HSE06 run on monoclinic hafnium oxide, defect pair of a N-on-O substitution and a Sc-on-Hf substitution, charge +1, spin 1/2, on the O site with 3 Hf at a mean 2.08 Å, about C1 symmetry, nucleus: Hf with 6 O at 2.05 to 2.24 Å and 1 N at 2.22 Å, 2.22 Å from the atom with the most spin finished: atomic spin population (Voronoi partitioning) = -0.004 electrons, net p-electron spin within the atom's projector augmented-wave sphere = -0.001 electrons, d contribution to the site's PAW-sphere spin magnetisation = -0.006 electrons
HSE06 run on rutile tin dioxide, defect pair of a Nb-on-Sn substitution and a Zn-on-Sn substitution, charge 0, spin 1/2, about Cs symmetry, nucleus: Nb with 6 O at 1.84 to 2.10 Å, part of the defect, 4.91 Å from the atom with the most spin finished: atomic spin population (Voronoi partitioning) = 0.000 electrons
DD-PBE0 on HSE06 geometries run on 3C-SiC (space group F-43m), Fe on Si's site, 3C polytype, charge +1, spin 1/2, about D2d symmetry, nucleus: Si with 4 C at 1.88 to 1.89 Å, 4.36 Å from the atom with the most spin, mean of 2 alike (remark: the ground state is unsure; may be spin-contaminated) finished: atomic spin population (Voronoi partitioning) = 0.000 electrons
HSE06 run on zinc-blende InP (space group F-43m), C on P's site next to C on P's site, charge +1, spin 1/2, about Cs symmetry, nucleus: In with 1 C at 2.35 Å, 2 P at 2.61 Å and 1 In at 3.08 Å, 3.75 Å from the atom with the most spin (remark: this charge is never the stable one) finished: atomic spin population (Voronoi partitioning) = 0.085 electrons, l = 0 projected spin population in the atom's PAW sphere = 0.032 electrons, net p-electron spin within the atom's projector augmented-wave sphere = 0.033 electrons, d contribution to the site's PAW-sphere spin magnetisation = 0.010 electrons
DD-PBE0 on HSE06 geometries run on diamond cubic silicon, defect pair of a substitutional Au atom and a substitutional Ga atom, charge +1, spin 1/2, about Cs symmetry, nucleus: Si with 3 Si at 2.33 to 2.37 Å and 1 Au at 2.44 Å, 4.09 Å from the atom with the most spin, mean of 2 alike finished: atomic spin population (Voronoi partitioning) = 0.068 electrons
r2SCAN on HSE06 geometries run on HfZrO4 (space group Pc), Sr on Hf's site next to Ta on Hf's site, polar orthorhombic phase, Hf and Zr in alternate (001) planes, charge 0, spin 1/2, about C1 symmetry, nucleus: Ta with 7 O at 1.85 to 2.28 Å, part of the defect, 3.74 Å from the atom with the most spin (remark: this charge is never the stable one) finished: atomic spin population (Voronoi partitioning) = 0.000 electrons
PBEsol on HSE06 geometries run on β-silicon nitride, Hg-on-Si substitution, charge -1, spin 1/2, about Cs symmetry, nucleus: Si with 4 N at 1.68 to 1.74 Å, 1.68 Å from the atom with the most spin finished: atomic spin population (Voronoi partitioning) = 0.001 electrons
PBEsol on HSE06 geometries run on hexagonal lanthanum oxide (space group #164), defect pair of a Zr-on-La substitution and H at an interstitial site, charge +1, spin 1/2, about C1 symmetry, nucleus: La with 7 O at 2.34 to 2.84 Å, 4.78 Å from the atom with the most spin (remark: this charge is never the stable one) finished: atomic spin population (Voronoi partitioning) = 0.008 electrons
HSE06 run on diamond-cubic germanium, In-vacancy complex, at the measured lattice, charge 0, spin 1/2, about C2h symmetry, nucleus: Ge with 4 Ge at 2.44 to 2.45 Å, 4.13 Å from the atom with the most spin, mean of 4 alike (remark: probably depends on the cell's size; sensitive to the k-mesh) finished: atomic spin population (Voronoi partitioning) = 0.019 electrons, l = 0 projected spin population in the atom's PAW sphere = 0.003 electrons, net p-electron spin within the atom's projector augmented-wave sphere = 0.010 electrons